TiPd2In2 (space group Pmmn)
functional: r2SCAN
imaginary part of the interband dielectric function at 0.5 eV: 50
imaginary part of the interband dielectric function at 0.75 eV: 37
imaginary part of the interband dielectric function at 1 eV: 27
imaginary part of the interband dielectric function at 1.25 eV: 28
imaginary part of the interband dielectric function at 1.5 eV: 36
imaginary part of the interband dielectric function at 2 eV: 21